## Hf3ZrC2N2 [Pm, No. 6], neutral N vacancy (V_N) (next to 5 Hf and 1 Zr), 32-atom supercell
PBEsol results
average outward relaxation of the first-neighbor shell around the defect: 0.062 Å
maximum displacement of a host atom from its unrelaxed position: 0.069 Å

## dipalladium silicide [P31m, No. 157], neutral Si vacancy (V_Si) (site 1 of 2), 27-atom supercell
PBEsol results
average outward relaxation of the first-neighbor shell around the defect: 0.048 Å
maximum displacement of a host atom from its unrelaxed position: 0.235 Å

## perovskite barium metastannate, neutral Sn vacancy (V_Sn), 40-atom supercell
PBE results
average outward relaxation of the first-neighbor shell around the defect: 0.116 Å
maximum displacement of a host atom from its unrelaxed position: 0.133 Å

## Mo3RuNi2Si3 [P3m1, No. 156], neutral Ru-on-Ni antisite defect (Ru_Ni) (next to 5 Mo and 3 Si), 36-atom supercell
PBE results
average outward relaxation of the first-neighbor shell around the defect: 0.077 Å
maximum displacement of a host atom from its unrelaxed position: 0.183 Å

## γ-Si3N4 [Fd-3m], neutral Si vacancy (6-fold site), 28-atom cell
PBE results
average outward relaxation of the first-neighbor shell around the defect: 0.153 Å
maximum displacement of a host atom from its unrelaxed position: 0.200 Å

## Ta5NbN6 [Pm, No. 6], neutral Nb-on-Ta antisite defect (Nb_Ta) (site 5 of 5), 24-atom supercell
r2SCAN results
average outward relaxation of the first-neighbor shell around the defect: 0.014 Å
maximum displacement of a host atom from its unrelaxed position: 0.018 Å

## Cs3As5O9 [P31m], neutral As vacancy (site 2 of 2), 34-atom cell
PBE results
average outward relaxation of the first-neighbor shell around the defect: -0.104 Å
maximum displacement of a host atom from its unrelaxed position: 1.163 Å

## Zn6S2Se3Te [P3m1, No. 156], neutral Se-on-S antisite defect (Se_S) (site 2 of 2), 36-atom supercell
PBEsol results
average outward relaxation of the first-neighbor shell around the defect: 0.091 Å
maximum displacement of a host atom from its unrelaxed position: 0.109 Å

## 1T-nickel ditelluride [P-3m1, No. 164], neutral Ni vacancy (V_Ni), 27-atom supercell
rev-vdW-DF2 results
average outward relaxation of the first-neighbor shell around the defect: 0.128 Å
maximum displacement of a host atom from its unrelaxed position: 0.131 Å

## TaNb3P4 [C2, No. 5], neutral P vacancy (V_P) (site 3 of 3), 32-atom supercell
r2SCAN results
average outward relaxation of the first-neighbor shell around the defect: 0.023 Å
maximum displacement of a host atom from its unrelaxed position: 0.048 Å

## lithium zinc thiophosphate [I-4, No. 82], neutral Zn-on-P antisite defect (Zn_P), 35-atom supercell
PBEsol results
average outward relaxation of the first-neighbor shell around the defect: 0.181 Å
maximum displacement of a host atom from its unrelaxed position: 0.275 Å

## CuZnO2 [P3m1], neutral O vacancy (next to 1 Cu and 3 Zn), 36-atom cell
PBEsol results
average outward relaxation of the first-neighbor shell around the defect: 0.295 Å
maximum displacement of a host atom from its unrelaxed position: 0.326 Å

## zinc-blende BP [F-43m], neutral B vacancy, 54-atom cell
PBE results
average outward relaxation of the first-neighbor shell around the defect: 0.016 Å
maximum displacement of a host atom from its unrelaxed position: 0.016 Å

## Sn3Ge4Si5 [P3m1, No. 156], neutral Si-on-Ge antisite defect (Si_Ge) (site 2 of 4), 36-atom supercell
r2SCAN results
average outward relaxation of the first-neighbor shell around the defect: -0.042 Å
maximum displacement of a host atom from its unrelaxed position: 0.043 Å

## Ga4AlAs5 [Cm, No. 8], neutral As vacancy (V_As) (site 4 of 5), 30-atom supercell
PBEsol results
average outward relaxation of the first-neighbor shell around the defect: -0.273 Å
maximum displacement of a host atom from its unrelaxed position: 0.622 Å

## C15 HfFe2 [Fd-3m], neutral Fe vacancy, 24-atom cell
PBE results
average outward relaxation of the first-neighbor shell around the defect: -0.029 Å
maximum displacement of a host atom from its unrelaxed position: 0.031 Å